DFT results

Q: What does HISS give for interstitial N near the a-Al₂O₃/a-InGa₃Zn₂O₈ interface (0.7 Å into the amorphous InGa3Zn2O8 from interface 2, bonded to 1 In + 2 O at charge +3, bonded to 1 Ga + 1 O + 2 Zn at charge -1) (remark: one site in one model; includes a wider rearrangement of the stack; the same calculation in HSE06 missed its lab check)?
A: The +2/+1 CTL referenced to the VBM of amorphous InGa₃Zn₂O₈ is 2.67 eV.

Task: estimate the TASK result for C on O's site with added H near the interface of amorphous HfO2 on amorphous InGa3Zn2O8 (0.1 Å into the amorphous HfO2 from interface 1) (remark: one site in one model; one charge is only metastable; the glass itself may hold the carrier; includes a wider rearrangement of the stack; its depth differs with its charge; the same calculation in HSE06 missed its lab check).
Answer: +1/0 CTL referenced to the VBM of amorphous InGa₃Zn₂O₈ 3.47 eV and +1/-1 CTL referenced to the VBM of amorphous InGa₃Zn₂O₈ 2.81 eV